Computed values

hydroxylated β-Ga2O3(010), with 5.8 terminal OH and 5.8 bridging OH per nm², reaction O-H* + Ta(NMe2)5 → O-Ta(NMe2)4* + HNMe2 (first ligand exchange), 1.37 nm² cell
functional: rev-vdW-DF2//r2SCAN+rVV10
remark: not checked against measurements; other bonds change too
reaction energy from separated reactants to separated products: -0.59 eV
ΔE_rxn from the separated reactants to the adsorbed products, prior to desorption: -1.09 eV
energy of desorption of the gaseous product: 0.50 eV

TiSi2 (titanium disilicide) (space group Cmcm), S at a vacancy trap on the Ti sublattice, S at a site neighboring 8 Si
functional: r2SCAN+rVV10 on rescaled r2SCAN geometries
remark: not checked against measurements
vacancy trapping energy of interstitial sulfur neglecting zero-point energy (positive when trapping is favorable): 3.13 eV
trapping energy of interstitial sulfur at the vacancy (positive if trapping is favourable, including r2SCAN zero-point energy): 3.15 eV

single neon atom on a suspended graphene membrane with one carbon atom missing
functional: HSE06-D3(BJ) on r2SCAN+rVV10 geometries
remark: r2SCAN+rVV10 missed its lab check on the few such cases measured
ΔE_ads in the physisorption well (negative when bound): -0.030 eV

HfO2 (hafnia) (space group Pca21), Zr_Hf–Ti_Hf pair, charge -2, spin 1, about C1 symmetry, nucleus: O with 1 Zr at 2.03 Å, 1 Hf at 2.04 Å and 1 Ti at 2.15 Å, 2.15 Å from the atom with the most spin
functional: r2SCAN on HSE06 geometries
remark: the electron may be partly the host's own; the sign means little, as η is near 1
¹⁷O NQCC: 1.07 MHz

clean (111) surface of platinum, N atom (bonded to 3 H, and to Pt of the surface) of intact adsorbed NH3, surface coverage 0.94 nm⁻²
functional: RPBE ΔSCF on r2SCAN+rVV10 geometries
remark: not checked against measurements
work-function-corrected N 1s binding energy shift vs. N with 3 bonded H neighbours in NH3 vapour (Φ of the adsorbate-free surface added): 0.11 eV

amorphous GaZnO_x (Ga/Zn = 1/2), O atom (bonded to 1 Ga and 3 Zn; 3.19 Å from the defect) at an O vacancy (charge 0; the missing O was bonded to 4 Zn; nearest metals Zn at 1.7 Å, Zn at 1.8 Å, Zn at 2.0 Å, Zn at 3.1 Å and Zn at 3.3 Å)
functional: LAK on r2SCAN geometries
remark: such values missed their lab check; a learned potential made the glass
¹⁷O NMR quadrupolar coupling parameter C_Q: -2.79 MHz

Mo(110), with half a layer of O in threefold hollows (2×1), C atom (bonded to H and 2 C; one of 4 alike) of intact adsorbed benzotriazole, coverage 0.89 per nm²
functional: PBEsol ΔSCF on r2SCAN+rVV10 geometries
remark: not checked against measurements
core-level C 1s binding-energy shift (relative to C bonded to H and 2 C in gaseous benzotriazole, a mean over 4 such atoms, after adding the adsorbate-free surface's work function): -1.23 eV

a Si dangling bond (backed by two Si and one O) with added H near the interface of HfSiO4 on Si(001), 0.6 Å into the Si from interface 2, the lower (001) face of Si against HfSiO4
functional: HSE06
remark: one site in one model; a lower structure may be missing; this method missed its lab check
energy gain on capture of a free H atom (positive if bound) without change of the charge state 0: 3.49 eV
energy gained on binding a free hydrogen atom when the Fermi level lies at the valence band maximum of silicon: 3.12 eV
Eb vs. free H atom (EF at Si midgap, positive if bound): 3.49 eV
E_bind (isolated H atom reference, EF = E_CBM(Si), > 0 if bound): 3.49 eV

AlAs (F-43m) with 6.25% of the Al atoms replaced by Sn (1.4×10²¹ cm⁻³), periodic charge-neutral doping, pristine r2SCAN lattice constants, SOC not included
functional: r2SCAN
remark: not checked against measurements; one dopant per cell can't show mixed charge states
no. of mobile electrons per dopant atom: 1

a shorted capacitor of polar (Pca21) HfO2 (001) between W(110) electrodes, 8 cation planes thick, bcc W strained to fit the film, abrupt single-domain model, polarization counted from cubic fluorite, with 1/2 O removed and 1/2 N added for each outermost cation at its top interface, polarized toward the top interface, at the interface that the polarization points away from
functional: r2SCAN+rVV10
remark: not checked against measurements
distance along the interface normal from the film's last cations to the 1st electrode layer: 2.77 Å
Δz_buckling (first electrode layer): 0.25 Å
area-normalized Bader charge of the adjacent half-electrode: 3.06 e/nm²
mean Bader charge q_Bader of the film's outermost O: -1.26 e
z(outermost O) − z(outermost cations) in the film (z pointing outward): 1.47 Å

reaction Rh(cod)(Cp)* → Rh(Cp)* + cod* on Rh(111) precovered with 7.6 O per nm², 1.57 nm² cell, cod: 1,5-cyclooctadiene
functional: harmonic transition-state theory on r2SCAN+rVV10//rev-vdW-DF2
remark: the same calculation in rev-vdW-DF2 missed its lab check on clean surfaces' barriers; the layer rearranges into a higher form than its reference, and a lower one may exist; the layer has a lower arrangement that the search missed; the saddle has no imaginary mode on a rigid slab; the energy of spin polarization is rev-vdW-DF2's; the search may have missed a lower arrangement of the layer; DFT didn't follow the whole path; the slab's lower magnetic state isn't used; may be too fast, as any rise to the separated fragments isn't counted
log10 of the forward rate constant in s⁻¹ at 200 °C: -9.1
log10 of the forward rate constant in s⁻¹ at 300 °C: -5.4
log10 of the forward rate constant in s⁻¹ at 400 °C: -2.8

LaF3(0001) slab, ligand transfer F* + Al(C2H5)3 → C2H5* + AlF(C2H5)2, which hands C2H5 to a top La atom (originally bonded to 9 F), periodic surface cell, 1.33 nm² in area
functional: r2SCAN+rVV10
r(C-La) at the TS, bond formed: 2.62 Å
r(Al-F) at the TS, bond formed: 1.80 Å
interatomic Al-C distance in the activated complex (bond cleaved by the reaction): 2.60 Å
lower limit of the imaginary vibrational frequency at the transition state: 177 cm-1

α-cristobalite SiO2(101) with 4.9 single silanols per nm², etch step (*O)3SiF + HCl(g) + H2O(g) → (*O)2SiClF + *OH + H2O(g) (HCl breaking the Si-O back bond, with H2O as the proton's relay), 1.63 nm² cell
functional: transition-state theory on r2SCAN+rVV10
remark: this method missed its lab check on barriers; a higher saddle may lie on the way; a proton is already shared or passed in the adsorbed state; the products lie above the transition state
base-10 logarithm of the first-order rate constant in s⁻¹ for reaction of the adsorbed reactant at 25 °C: -17.7
base-10 logarithm of the first-order rate constant in s⁻¹ for reaction of the adsorbed reactant at 250 °C: -4.1

MgO (space group Fm-3m), Hg on Mg's site, charge +1, spin 1/2, about D4h symmetry, nucleus: Mg with 6 O at 2.06 to 2.14 Å, 3.03 Å from the atom with the most spin, mean of 4 alike
functional: HSE06
remark: the isotropic part lacks core polarization
²⁵Mg Fermi contact term a_iso: 1.02 MHz
anisotropic ²⁵Mg hyperfine coupling constant b (A∥ = a + 2b): 0.07 MHz

Al(dmap)I adsorbed on Al-terminated Ni2Al3(10-11), dmap: 1-dimethylamino-2-propoxide
functional: optB88-vdW//rev-vdW-DF2
remark: the same calculation in rev-vdW-DF2 missed its lab check
ΔEf relative to Al(s), CH4(g), H2O(g), NH3(g), HI(g) and H2(g): -0.35 eV

HfSiO4 (hafnium orthosilicate) (space group I41/amd), F_O–B_Si pair, charge 0, atom: B with 3 O at 1.39 to 1.40 Å, part of the defect
functional: PBEsol ΔSCF on r2SCAN geometries
remark: such values missed their lab check, which had only other elements
B 1s core-level binding energy shift relative to substitutional B on the Si site in charge state -1: 0.36 eV

amorphous GeSe2, reaction Ge-Se + HCl → Ge-Cl + H-Se of one molecule with one Ge-Se bond, at one 2.35 Å bond picked as typical, with the attacked Ge bonded to 4 Se, and the leaving Se to 2 Ge at an angle of 107° to the bond
functional: PBE0-D3(BJ) on r2SCAN+rVV10 geometries
remark: the same calculation in r2SCAN+rVV10 missed its lab check on reaction energies; a learned potential made the glass
reaction energy relative to the gas-phase molecule and the pristine glass (negative = exothermic): 0.42 eV

Al3Sc (scandium trialuminide) (space group Pm-3m), random substitution of scandium by niobium, concentration 48% on the scandium sublattice, 12.0 per 100 sites overall
functional: PBEsol
minimum Nb–Nb nearest-neighbor distance: 3.96 Å
minimum interatomic distance r_min for Nb-Sc pairs: 3.97 Å
minimum interatomic distance r_min for Nb-Al pairs: 2.78 Å
minimum Sc–Sc nearest-neighbor distance: 3.99 Å
minimum interatomic distance r_min for Sc-Al pairs: 2.82 Å
minimum Al–Al nearest-neighbor distance: 2.78 Å

polar Pca2₁ phase of Hf0.25Zr0.75O2 with 6.25 cat.% Si, 0 GPa, one Zr23Hf7Si2O64 quasirandom supercell, spatially uniform +P to −P switching, tetragonal pathway
functional: r2SCAN+rVV10
remark: not checked against measurements; a more distorted form of the stress-free polar phase is lower; the path passes a structure below both polar states
polarization switching barrier: 17.7 meV per formula unit

bare Nb(110), ordered monolayer of the amine C12H27N (R-NH2 → RNH2*, R = dodecyl), 5.21 molecules per nm², 2 per cell
functional: optB88-vdW on rev-vdW-DF2 geometries
remark: not checked against measurements; noisy by about 0.05 eV
substrate work function before coating: 4.70 eV

a 3-atom Sb cluster on Si(100)-(2×1), with one H on each dimer atom, lowest form found, unreacted with the surface
functional: r2SCAN+rVV10
remark: this method missed its lab check; rests on an intact structure that is metastable against reacting with the surface
average adatom–adatom binding energy per atom of the cluster, isolated-adatom reference (positive = attractive): 1.65 eV
adatom detachment energy (one atom, final state an isolated adatom): 2.30 eV
cohesive energy per atom of the adsorbed cluster, including its bonding to the surface, vs. free atoms (positive = bound): 1.87 eV

gaseous WCp2I2
functional: ωB97X-D3(BJ)
μ_tot: 7.18 D

As_Ga defect near the Al2O3/In0.5Ga0.5As(001) interface with cation termination, interface 1, upper (001) surface of In0.5Ga0.5As, cation-terminated, adjoining Al2O3: site 6.5 Å within In0.5Ga0.5As, bonded to 4 As
functional: HSE06
remark: one site in one model
integrated spin density in charge state +1: 1 μ_B
minimum bond length at the As atom (As–As bond), charge state +1: 2.499 Å
q_IAO(As), charge state +1: 0.25 e
Hirshfeld spin population of the most spin-polarized atom, As, charge state +1: 0.21 μ_B

bare Ir(111), band of the wag of CH2 bonded to C and Ir (mixed with the rock of CH3 bonded to C; one mode per cell) at the reacting site after the step ZnEt2 → ZnEt* + Et*, 1.0 nm² cell
functional: r2SCAN+rVV10
remark: not checked against measurements; noisy force constants; the product may have lower forms
surface-normal component of the infrared intensity per cell: 7.9 km/mol

wet-chemical oxidation of SiGe by aqueous peracetic acid as modeled at the Si-H bond of the SiH(GeH3)2-H cluster, +3 explicit H2O, 1 M etchant, 1-step oxidation
functional: ωB97M-V/C-PCM//B3LYP-D4
remark: this method missed its lab check; the change with temperature is unreliable
log10 of the Eyring rate constant per bond (s⁻¹) at 80 °C and 1 M etchant: -11.1

an antiparallel bilayer of CdI2-type ZnBr2 on ZrSe2 in AbC BaC stacking, sites lettered from the bottom, anions in capitals, strained to a common lattice
functional: optB86b-vdW
remark: not checked against measurements
valence-band maximum (VBM) vs. vacuum above the slab: -5.608 eV
CBM energy referenced to the top-surface vacuum level: -5.254 eV

AlCl(OCH2CF3) + Cl⁺ + 2e⁻ channel in the electron ionization of gas-phase AlCl2(OCH2CF3)
functional: CCSD(T)//ωB97X-D3(BJ)
remark: not checked against measurements
thermochemical threshold at 0 K: 18.01 eV

TaSi2 (tantalum disilicide) (space group P6222), point defect Ga_Ta
functional: r2SCAN
Bader charge on Ga: 0.33 e
μ(Ga): 0 μ_B
relaxation volume: 2.5 Å3
shortest Ga-Si interatomic distance: 2.53 Å
shortest Ga-Ta interatomic distance: 2.91 Å

aqueous-phase Si–O bond cleavage of Si(NH2)(OH)2–OSiH3 (silicon oxynitride cluster) involving two HF, associative mechanism, 3 additional explicit waters, preformed etchant complex at 1 mol/L
functional: ωB97M-V/SMD//B3LYP-D4
remark: this method missed its lab check
Gibbs free energy change for forming the third intermediate (adduct) from the isolated reactants at 25 °C: -26.9 kJ/mol
free energy of the Si–O bond-breaking transition state TS4 relative to the isolated reactants at 25 °C: -19.4 kJ/mol
product-complex free energy at 25 °C, referenced to the free reactants: -57.1 kJ/mol

a-Si2N2O with coverages of 1.7 nm⁻² for NH2, 3.4 nm⁻² for OH and 3.4 nm⁻² for NH, etch step (*N)(*O)2Si(NH2) + HCl(g) → (*N)(*O)2SiCl + NH3(g) (HCl replacing NH2), at the Si atom initially bonded to two O (1.63, 1.64 Å) and two N (1.71, 1.72 Å), 1.71 Å bond cleaved, 1.18 nm² surface cell
functional: RPBE//r2SCAN+rVV10
remark: r2SCAN+rVV10 missed its lab check on barriers; a higher saddle may lie on the way; a proton is already shared or passed in the adsorbed state; its edge-sharing tetrahedra may be unusually reactive; one patch of a glass that a learned potential made; one site of one small amorphous model; the saddle covers only a later part of the step; the surface is metastable, as it has a lower form
ΔE‡ relative to the adsorbed reactants: 0.75 eV

Ru(0001), with a quarter layer of O in hcp hollows (2×2), surface O atom (bonded to Ru, and to Si of the adsorbate; 0.8 Å above the adsorbate-free surface's top heavy atom) beside reacted SiH2(NHtBu)2 (split into C8H20N2Si (on O and Ru) and 2 × H (on Ru)), coverage 0.57 per nm²
functional: r2SCAN+rVV10
remark: other products may be lower
r(O-Ru): 2.02 Å
r(O_surf–Si_ads): 1.63 Å

amorphous GaZnO_x (Ga/Zn = 1/1), Zn atom (bonded to 4 O at 1.94 to 2.11 Å), melt-quench model no. 6, without defects
functional: LAK on r2SCAN geometries
remark: such values missed their lab check; a learned potential made the glass; the sign means little, as η is near 1
⁶⁷Zn C_Q: -21.1 MHz